Computed values

transition-state theory on r2SCAN+rVV10 predicts that tricarbonyl(cycloheptatriene)molybdenum adsorbed on a full inhibitor layer of ethanol (bound by EtOH + OH* → C2H5O* + H2O; 5.4 per nm²), less one molecule per cell, on amorphous Al₂O₃ with 7.2×10¹⁴ OH/cm² (10 Pa gas pressure, 1.11 nm² cell) (remark: not checked against measurements; one patch of a glass that a learned potential made; the slab has a lower form; with estimated vibrations) has a log10 of the equilibrium fractional coverage by the intact molecule, ignoring reactions (250 °C) of -6.3.

r2SCAN+rVV10 gives a supported Pt_2 cluster on bare TiN(100) (without surface reaction) (remark: this method missed its lab check) an energy of the heaped or upright form less the flat-lying form of 0.76 eV.

r2SCAN with HSE06 band edges predicts that Hf-site C in ordered Hf₀.₅Zr₀.₅O₂ [P2₁] (atomically ordered alloy) (remark: a further charge may be stable) has a lowest stable charge of -4 e.

ωB97M-V//PBE0-D3(BJ) gives the gas-phase reaction Nb(NMe2)5 + H2 → NbH(NMe2)4 + HNMe2 (remark: not checked against measurements) an activation enthalpy at 298 K (one step, from separated reactants) of 98.2 kJ/mol, a Gibbs energy of activation at 298 K and 1 bar (one step, from separated reactants) of 132 kJ/mol, a Gibbs energy of activation at 500 K and 1 bar (one step, from separated reactants) of 156 kJ/mol and a Gibbs energy of activation at 700 K and 1 bar (one step, from separated reactants) of 182 kJ/mol.